Computed values

Crystal & Space group & Method & Result \\
\hline
trigonal HfTi3As2P2 & P3m1 & PET-MAD-S 1.6 (machine-learned potential) & Voigt–Reuss–Hill shear modulus 84.07 GPa; Young's modulus E in the Hill approximation 206.1 GPa; single-crystal elastic constant C11 214.0 GPa; single-crystal elastic constant C12 71.71 GPa; single-crystal elastic constant C13 88.49 GPa; single-crystal elastic constant C33 201.4 GPa \\
orthorhombic Pb2Sb2O4ICl & Amm2 & hybrid DFT (HSE06) & Voigt–Reuss–Hill shear modulus 19.65 GPa; Young's modulus E in the Hill approximation 49.39 GPa; formation energy referenced to the Cmcm phases of PbSbO2I and PbSbO2Cl 13.83 meV atom⁻¹; Hill-averaged Poisson ratio 0.257; speed of sound (longitudinal, polycrystalline) 2.940 km/s; transverse acoustic velocity v_T in polycrystalline form 1.682 km/s \\